Computed values

Compound & System & Theory & Remark & Result \\
\hline
borophosphosilicate glass with three B and two P to 14 Si (modelled as Si28B6P4O75) & reaction P=O + NH3 → P(NH2)-OH of one molecule with one P=O bond, at one 1.45 Å bond picked as typical, with the attacked P bonded to O at 1.45, O at 1.56, O at 1.57 and O at 1.58 Å, and the double bond's O to 1 P, with the molecule beside it, before it reacts & r2SCAN+rVV10 & the glass is a bond-switching model & Bader charge on P at the site of attack 3.77 e; QTAIM charge of the double-bond oxygen atom -1.46 e; QTAIM charge of the molecule's N atom -1.20 e; QTAIM charge of the transferred H atom 0.41 e \\
[Cu(NCS)(H2O)5]⁺(aq) & octahedral, doublet, ligand bound by 1 N; ligand, in any protonation state: thiocyanate & ωB97M-V/SMD//B3LYP-D4 with no outer waters & - & IAO net charge q(Cu) 1.46 e; total IAO charge on coordinated NCS -0.82 e; mean IAO charge of the aqua ligands 0.07 e; q_IAO(most positive H) 0.441 e; Cu spin population 0.80 \\
GeH2⁻ formation through loss of neutral AsH3 in DEA to gaseous GeH2(AsH3) & - & r2SCAN-D4//ωB97X-D3(BJ) & not checked against measurements & reaction threshold energy from thermochemistry at 0 K -0.48 eV \\
Si-N bond scission by aqueous H3PO4 in Si(NH2)(OH)2-NH2 (a model cluster for Si3N4) & 3 further explicit waters, etchant at 1 mol/L, associative path & ωB97M-V/SMD//B3LYP-D4 & this method missed its lab check & electronic energy change from the isolated reactants to the product complex -189.8 kJ/mol \\